Simulation summary

| formula | case | functional | remark | core-level Si 2p3/2 binding-energy shift (relative to Si bonded to 2 C and 2 Cl in gaseous SiMe2Cl2) [eV] |
|---|---|---|---|---|
| hydroxylated α-cristobalite SiO₂(101) (single silanols, 4.9 OH/nm²) | Si atom (in C2H6ClO3Si; bonded to O, C and Cl, and to O of the surface) of the adsorbed product of the step O-SiMe2Cl* + O3 → O-SiMeCl(OOOMe)* (earlier: SiMe2Cl2 binds at O-H and loses Cl as HCl), surface coverage 0.61 nm⁻² | PBEsol ΔSCF on r²SCAN+rVV10 geometries | not checked against measurements; the product may have lower forms | 0.02 |